{"formula": "gaseous Si(NC4H8)⁻", "case": "triplet, anion of: (pyrrolidino)silicon", "xc": "ωB97X-D3(BJ)", "remark": "a ground state's spin is unsure", "Si–N separation [Å]": 1.805}
{"formula": "the transition state of the gas-phase ligand exchange Ru(Me-amd)2(CO)2 + SiH2Cl2 → Ru(Me-amd)Cl(CO)2 + SiH2ClN(C(CH3)(NCH3))(CH3)", "case": "singlet path; Me-amd: N,N'-dimethylacetamidinate", "xc": "ωB97X-D3(BJ)", "r_Si–N (forming bond) [Å]": 1.81, "Mayer bond order of the incipient Si···N bond": 0.79}
{"formula": "third transition state of H₃PO₄ attack on the silicon nitride model cluster Si(NH₂)₃-N(SiH₃)₂ in aqueous solution (Si–N cleavage pathway)", "case": "3 further explicit waters, etchant at 1 mol/L, associative path; at this point: 2 H transfers", "xc": "B3LYP-D4/C-PCM", "distance between the central Si and the leaving N [Å]": 1.734, "modulus of the imaginary frequency ωi [cm-1]": 980}
{"formula": "SiCN cluster model Si(NH₂)₃-N(CH₃)₂ in the intermediate state of its Si–N bond-breaking reaction with HF in water", "case": "3 further explicit waters, etchant at 1 mol/L, associative path; at this point: adduct", "xc": "B3LYP-D4/C-PCM", "distance between the central Si and the leaving N [Å]": 2.098, "Si–F distance to the incoming group [Å]": 1.715, "∠(new ligand–central atom–leaving group) [degrees]": 179}
{"formula": "second transition state in the aqueous cleavage of the Si-N bond of SiH3-NHSiH3 (a cluster model of hydrogen-rich nitride or polysilazane) by HF with H3O⁺", "case": "3 further explicit waters, etchant at 1 mol/L, its parts already together, associative path; at this point: Si-N breaks", "xc": "B3LYP-D4/C-PCM", "distance between the central Si and the leaving N [Å]": 2.971, "modulus of the imaginary frequency ωi [cm-1]": 72}
{"formula": "the second intermediate in the aqueous cleavage of the Si-N bond of SiH(OH)2-NHSiH3 (a cluster model of silicon nitride) by F⁻", "case": "3 further explicit waters, etchant at 1 mol/L, associative path; at this point: adduct", "xc": "B3LYP-D4/C-PCM", "distance between the central Si and the leaving N [Å]": 2.057, "Si–F distance to the incoming group [Å]": 1.716, "∠(new ligand–central atom–leaving group) [degrees]": 174}
{"formula": "the third intermediate in the aqueous cleavage of the Si-N bond of Si(OH)3-NHCH3 (a cluster model of SiCN) by F⁻", "case": "3 further explicit waters, etchant at 1 mol/L, associative path; at this point: adduct", "xc": "B3LYP-D4/C-PCM", "distance between the central Si and the leaving N [Å]": 2.023, "Si–F distance to the incoming group [Å]": 1.741, "∠(new ligand–central atom–leaving group) [degrees]": 171}
{"formula": "first transition state for Si-N bond cleavage in the silicon nitride cluster model Si(NH₂)(OH)₂-NHSiH₃ by HF in water", "case": "3 further explicit waters, etchant at 1 mol/L, associative path; at this point: Si-F forms", "xc": "B3LYP-D4/C-PCM", "distance between the central Si and the leaving N [Å]": 1.693, "modulus of the imaginary frequency ωi [cm-1]": 97, "length of the partially formed Si-F bond [Å]": 2.427, "∠(forming bond, bond to LG) [degrees]": 76}
{"formula": "third intermediate in the aqueous cleavage of the Si-N bond of Si(NH2)3-NH2 (a cluster model of silicon nitride) by water (helped by H2SO4)", "case": "3 further explicit waters, etchant at 1 mol/L, its parts already together, associative path; at this point: adduct", "xc": "B3LYP-D4/C-PCM", "distance between the central Si and the leaving N [Å]": 1.940, "Si–O distance to the incoming group [Å]": 1.645, "∠(new ligand–central atom–leaving group) [degrees]": 93}
{"formula": "the first intermediate in the aqueous cleavage of the Si-N bond of Si(NH2)3-NHSiH3 (a cluster model of silicon nitride) by water (helped by H2SO4)", "case": "3 further explicit waters, etchant at 1 mol/L, its parts already together, associative path; at this point: adduct", "xc": "B3LYP-D4/C-PCM", "distance between the central Si and the leaving N [Å]": 1.716, "Si–O distance to the incoming group [Å]": 1.848, "∠(new ligand–central atom–leaving group) [degrees]": 92}
{"formula": "the third intermediate in the aqueous cleavage of the Si-N bond of Si(NH2)F2-NH2 (a cluster model of silicon nitride) by HF", "case": "3 further explicit waters, etchant at 1 mol/L, associative path; at this point: adduct", "xc": "B3LYP-D4/C-PCM", "distance between the central Si and the leaving N [Å]": 1.926, "Si–O distance to the incoming group [Å]": 1.617, "∠(new ligand–central atom–leaving group) [degrees]": 90}
{"formula": "the intermediate in the aqueous cleavage of the Si-N bond of Si(OH)3-NH2 (a cluster model of silicon nitride) by water", "case": "2 further explicit waters, in pure water, associative path; at this point: adduct", "xc": "B3LYP-D4/C-PCM", "distance between the central Si and the leaving N [Å]": 1.987}
{"formula": "eighth transition state in the aqueous cleavage of the Si-N bond of Si(NH2)3-NHSi(OH)3 (a cluster model of silicon nitride) by HF with H3O⁺", "case": "3 further explicit waters, etchant at 1 mol/L, its parts already together, associative path; at this point: Si-N breaks", "xc": "B3LYP-D4/C-PCM", "distance between the central Si and the leaving N [Å]": 2.821, "modulus of the imaginary frequency ωi [cm-1]": 82}
{"formula": "the intermediate in the aqueous cleavage of the Si-N bond of Si(NH2)3-NH2 (a cluster model of silicon nitride) by NH2OH (by its O)", "case": "3 further explicit waters, etchant at 1 mol/L, associative path; at this point: adduct", "xc": "B3LYP-D4/C-PCM", "distance between the central Si and the leaving N [Å]": 2.079, "Si–O distance to the incoming group [Å]": 1.762, "∠(new ligand–central atom–leaving group) [degrees]": 176}
{"formula": "the reactant complex of the gas-phase silylation Cu(iPr-amd) + Si2H6 → Cu(SiH3) + SiH3N(C(CH3)(NCH(CH3)2))(CH(CH3)2)", "case": "singlet; iPr-amd: N,N'-diisopropylacetamidinate", "xc": "ωB97X-D3(BJ)", "distance between the Si and N atoms that become bonded in the reaction [Å]": 3.54, "Mayer bond index of the Si-N bond that the reaction creates": 0.03}
{"formula": "gaseous Si(NHtBu)", "case": "name: (tert-butylamido)silicon", "xc": "ωB97X-D3(BJ)", "Si–N separation [Å]": 1.703}
{"formula": "gas-phase ligand exchange Si(CH3)3(N(CH3)2) + Zn(C2H5)2 → Si(CH2CH3)(CH3)3 + Zn(N(CH3)2)(C2H5)", "xc": "ωB97X-D3(BJ)", "internuclear separation of the reacting Si–N bond in the first reactant [Å]": 1.74, "Mayer bond order in reactant 1 of the Si–N bond involved in the reaction": 1.07, "net charge on the Si atom in reactant 1 by Hirshfeld partitioning [e]": 0.41, "length of the reacting Zn–C bond in the second reactant [Å]": 1.96, "Mayer bond order (MBO) of the reactive Zn–C bond in the second reactant": 0.97, "Zn Hirshfeld charge (reactant 2) [e]": 0.48}
{"formula": "first transition state in the aqueous cleavage of the Si-N bond of Si(NHSiH3)2F-NHSiH3 (a cluster model of silicon nitride) by acid hydrolysis with H3O⁺", "case": "3 further explicit waters, etchant at 1 mol/L, associative path; at this point: Si-O forms", "xc": "B3LYP-D4/C-PCM", "distance between the central Si and the leaving N [Å]": 1.687, "modulus of the imaginary frequency ωi [cm-1]": 50, "length of the partially formed Si-O bond [Å]": 2.744, "∠(forming bond, bond to LG) [degrees]": 79}
{"formula": "first transition state in the aqueous cleavage of the Si-N bond of SiH-NH at a corner of the cage Si4(NH)6, whose other corners bear H (a cluster model of silicon nitride) by water", "case": "3 further explicit waters, in pure water, associative path; at this point: Si-O forms and H transfer", "xc": "B3LYP-D4/C-PCM", "distance between the central Si and the leaving N [Å]": 1.884, "modulus of the imaginary frequency ωi [cm-1]": 140, "length of the partially formed Si-O bond [Å]": 2.575, "∠(forming bond, bond to LG) [degrees]": 74}
{"formula": "gas-phase reaction Si(CH3)3(NHSi(CH3)3) + SiH3NHSiH3 → Si(CH3)3(N(SiH3)2) + Si(CH3)3(NH2)", "case": "second reactant: a molecular model of an imide bridge; surface modeled: silicon nitride", "xc": "ωB97X-D3(BJ)", "internuclear separation of the reacting Si–N bond in the first reactant [Å]": 1.73, "Mayer bond order in reactant 1 of the Si–N bond involved in the reaction": 1.08, "partial charge on the reacting silicon atom of the first reactant (Hirshfeld) [e]": 0.42, "length of the reacting H–N bond in the second reactant [Å]": 1.01, "Mayer bond order (MBO) of the reactive H–N bond in the second reactant": 0.91}
{"formula": "an intermediate of the gas-phase reaction Zr(N(CH3)2)4 + cyclo[NHSiH2NHSiH2] → Zr(NHSiH2NHSiH2N(CH3)2)(N(CH3)2)3", "case": "singlet, with both the old and the new bonds; second reactant: a molecular model of a silazane ring of two Si; surface modeled: silicon nitride", "xc": "ωB97X-D3(BJ)", "distance between the Si and N atoms that become bonded in the reaction [Å]": 1.96, "Mayer bond index of the Si-N bond that the reaction creates": 0.69}
{"formula": "intermediate 2 of the aqueous Si(OH)₃-NHSiH₃ + OH⁻ reaction (silicon nitride cluster model, Si–N cleavage)", "case": "3 further explicit waters, etchant at 1 mol/L, associative path; at this point: adduct", "xc": "B3LYP-D4/C-PCM", "distance between the central Si and the leaving N [Å]": 2.089}
{"formula": "first intermediate in the aqueous cleavage of the Si-N bond of Si(NH2)F2-NHSiH3 (a cluster model of silicon nitride) by F⁻", "case": "3 further explicit waters, etchant at 1 mol/L, associative path; at this point: adduct", "xc": "B3LYP-D4/C-PCM", "distance between the central Si and the leaving N [Å]": 1.725, "Si–O distance to the incoming group [Å]": 1.862, "∠(new ligand–central atom–leaving group) [degrees]": 89}
{"formula": "the gas-phase reaction Si(CH3)2(N(CH3)2)2 + Si(NH2)4 → Si(CH3)2(NH2)(N(CH3)2) + Si(NH2)3(N(CH3)2)", "case": "second reactant: a molecular model of an amino group; surface modeled: silicon nitride", "xc": "ωB97X-D3(BJ)", "internuclear separation of the reacting Si–N bond in the first reactant [Å]": 1.73, "Mayer bond order in reactant 1 of the Si–N bond involved in the reaction": 1.09, "net charge on the Si atom in reactant 1 by Hirshfeld partitioning [e]": 0.43, "length of the reacting Si–N bond in the second reactant [Å]": 1.72, "Mayer bond order (MBO) of the reactive Si–N bond in the second reactant": 1.18, "Si Hirshfeld charge (reactant 2) [e]": 0.46}